Simulation summary

| Compound | Space group | Functional | Formation energy [eV/atom] |
|---|---|---|---|
| Ag2GeSiTe4 | Aem2 | r²SCAN | 0.00 |